First-principles data

When a single Pb atom adsorbed on Au(100) is calculated with r2SCAN+rVV10, the nearest-neighbour distance to Au at the preferred adsorption site is 2.83 angstrom, the height above the topmost atom of the clean surface at the most stable adsorption site is 1.88 angstrom, the Bader charge in the most favourable adsorption site is 0.66 e and the adatom local spin magnetic moment, magnitude, by Hirshfeld analysis at the energetically most favorable site is 0.00 μ_B.